Calculated properties

transition-state theory on r²SCAN+rVV10 (no better than guessing on published processes) predicts that the initial uptake of MoF6 with no inhibitor on clean TiC(100) vs. amorphous Si₃N₄ (4.3 NH₂/nm², 4.3 NH/nm²) (precursor at 10 Pa) (remark: this method missed its lab check on sticking probabilities; first steps on ideal surfaces, not a film's selectivity; one patch of a glass that a learned potential made; the slab has a lower form; this approach missed its lab check on selectivity; uptake on TiC(100) may be too high) has a log10(rate on TiC(100) / rate on Si₃N₄) at 250 °C of 0.2, a log10(rate on TiC(100) / rate on Si₃N₄) at 400 °C of 1.0 and a log10(rate on TiC(100) / rate on Si₃N₄) at 550 °C of 1.7.